First-principles data

Cd3Ga2GeO8 (space group #8), neutral O vacancy (site 2 of 8), cell size N_atoms = 28 / r2SCAN / mean outward shift of the defect site's first shell of neighbours: 0.052 Å / largest shift of a host atom: 0.357 Å